## tetragonal Ta₂Ni(101) deposited on AlB2-type YSi₂(101̄0)
r²SCAN+rVV10 results
ideal work of separation (W_sep): 4.41 J m-2
shortest film–substrate distance: 2.16 Å
contact potential difference Φ(Ta₂Ni) − Φ(YSi₂): -0.17 eV

## La_Ni substitutional defect at the NiSi₀.₅Ge₀.₅(101̄)/Si₀.₅Ge₀.₅(111) heterointerface, 1.88×10¹⁴ per cm²
HSE results
remark: another sort of site lies lower; a lone dopant may differ; an idealized interface; the same calculation in r2SCAN failed its lab check
electron injection barrier at the contact: 0.49 eV
p-type SBH: 0.43 eV

## cubic AlP(100)/tetragonal AlInAs₂(001) [zincblende (100)] heterointerface
r²SCAN+rVV10 with HSE06 band edges results
hole barrier from AlP into AlInAs₂: -0.43 eV
electron barrier from AlInAs₂ into AlP: 0.43 eV

## Pm-3m FeRh(110) on P63/m Si3N4(11-20)
r²SCAN+rVV10 with HSE06 band edges results
remark: this method failed a lab check: a barrier's change between two metals on one substrate
barrier height ΦBn: 4.20 eV
barrier height ΦBp: 1.59 eV

## Al(111) bonded to rock salt-structured TaN(001)
r²SCAN+rVV10 results
equilibrium interface separation deq: 2.10 Å

## ScFe2 on Ge(001)
r²SCAN with HSE06 band edges results
remark: this method failed its lab check
barrier height ΦBn: 0.31 eV
barrier height ΦBp: 0.35 eV

## Au(111) on CaTiO3(100) (orthorhombic perovskite structure)
r²SCAN+rVV10 results
remark: this method failed a lab check: a work of adhesion's change between two substrates
separation work: 0.71 J m-2
Wad (capped at 2γ_metal): 0.71 J m-2
contact angle θ: 115 deg

## B20 PdGa(100) deposited on rhombohedral CaMgC₂O₆(101̄4)
r²SCAN+rVV10 results
shortest film–substrate distance: 2.24 Å
interface dipole potential step ΔV: 0.70 eV

## Al0.875Ga0.125As/In0.375Al0.625P on AlP0.8125Sb0.1875(001)
HSE06 + spin-orbit coupling results
electron barrier from Al₀.₈₇₅Ga₀.₁₂₅As into In₀.₃₇₅Al₀.₆₂₅P: -0.052 eV
hole barrier from Al₀.₈₇₅Ga₀.₁₂₅As into In₀.₃₇₅Al₀.₆₂₅P: 0.373 eV
calculated bandgap of Al₀.₈₇₅Ga₀.₁₂₅As: 1.876 eV
calculated bandgap of In₀.₃₇₅Al₀.₆₂₅P: 2.197 eV

## monoclinic HfZrO₄(102̄) [ferroelectric hafnia (210)]/hexagonal GaN(112̄0) heterointerface
r²SCAN+rVV10 with HSE06 band edges results
hole barrier from HfZrO₄ into GaN: -1.45 eV
electron barrier from GaN into HfZrO₄: 1.07 eV

## single-layer GeSe in contact with In(101)
r²SCAN+rVV10 results
unrelaxed work of adhesion: 0.544 J m-2
interfacial separation d_int: 3.126 Å
WF of the contact: 3.932 eV
vacuum level shift on adding the 2D layer: 0.208 eV

## cubic CeO₂(110)/tetragonal CuBSe₂(101) heterointerface
r²SCAN+rVV10 with HSE06 band edges results
hole barrier from CeO₂ into CuBSe₂: -2.46 eV
electron barrier from CuBSe₂ into CeO₂: -1.33 eV

## hexagonal GaN(112̄0) deposited on orthorhombic Ta₃N₅(110)
r²SCAN+rVV10 results
ideal work of separation (W_sep): 1.67 J m-2
shortest film–substrate distance: 1.93 Å
interface dipole potential step ΔV: 0.54 eV

## Ga in place of Si at the interface of SiO2 on 4H-SiC(0001), 1.74×10¹⁴ per cm²
HSE results
remark: an idealized interface; this method failed its lab check
impurity segregation energy at the interface with respect to the 4H-SiC bulk: -0.25 eV

## Cu(111) bonded to MoO₃(100)
r²SCAN+rVV10 results
equilibrium interface separation deq: 1.62 Å

## cubic SrTe(100)/monoclinic Y₂MoO₆(100) heterointerface
r²SCAN+rVV10 with HSE06 band edges results
hole barrier from SrTe into Y₂MoO₆: 2.11 eV
electron barrier from Y₂MoO₆ into SrTe: 0.97 eV

## monoclinic NbSb₂(201̄) deposited on monoclinic Ta₂O₅(100)
r²SCAN+rVV10 results
shortest film–substrate distance: 2.18 Å
interface dipole potential step ΔV: -0.29 eV

## L10 MnPt(110) deposited on rhombohedral Sb₂TeSe₂(0001)
r²SCAN+rVV10 results
remark: this method failed a lab check: work of separation
ideal work of separation (W_sep): 1.22 J m-2

## Bi(0001) bonded to TiO2-terminated SrTiO₃(001)
r²SCAN+rVV10 results
remark: this method failed a lab check: a work of adhesion's change between two substrates
separation work: 0.41 J m-2
Wad (capped at 2γ_metal): 0.41 J m-2
contact angle θ: 71 deg

## Pnma Ca3SiO(110) on I41/amd HfSiO4(100)
r²SCAN+rVV10 with HSE06 band edges results
hole barrier from Ca₃SiO into HfSiO₄: 5.44 eV
electron barrier from HfSiO₄ into Ca₃SiO: -1.29 eV

## a-Ga₀.₉Zr₀.₁O₁.₅₅/single-layer WS₂ stack
dielectric-dependent PBE0 results
remark: a learned potential made the glass; this method failed its lab check
calculated band gap of the dielectric: 4.924 eV

## β-Al1.25In0.5Ga0.25O3/β-Al1.25Ga0.75O3 on β-Al0.25Ga1.75O3(001)
a dielectric-dependent hybrid + spin-orbit coupling results
remark: this method failed a lab check: barrier for holes
hole barrier from β-Al₁.₂₅In₀.₅Ga₀.₂₅O₃ into β-Al₁.₂₅Ga₀.₇₅O₃: 0.163 eV

## cubic C(110) deposited on cubic NiAl(110)
r²SCAN+rVV10 results
remark: an idealized interface; this method failed its lab check
inverse areal capacitance of the interface with ions held fixed: -3.9 m²/F
EOT increase with ions held fixed: -1.3 Å

## P4/nmm LaOBr(001) on P42/mnm IrO2(110)
r²SCAN+rVV10 results
remark: this method missed its lab check
out-of-plane static dielectric constant of the film material (bulk value): 11.1
electronic contribution to the film material's bulk dielectric constant along the normal: 4.27